WCo3Al2 (P4/mmm), (110) surface, 3.9 Å film
functional: PBEsol+SOC
remark: doubtful: it includes the strain energy of another functional's geometry
surface energy per unit area: 2.74 J m-2